When a cobalt substitutional in germanium (Ge) (at the measured lattice, charge -2, spin 3/2, about Td symmetry, nucleus: Ge with 4 Ge at 2.45 to 2.46 Å, 8.01 Å from the atom with the most spin, mean of 12 alike) is calculated with hybrid DFT (HSE06) (remark: the isotropic part lacks core polarization), the principal ⁷³Ge hyperfine value (smallest in size) is -1.21 MHz, the principal ⁷³Ge hyperfine value (middle in size) is -1.22 MHz and the principal ⁷³Ge hyperfine value (largest in size) is -1.43 MHz.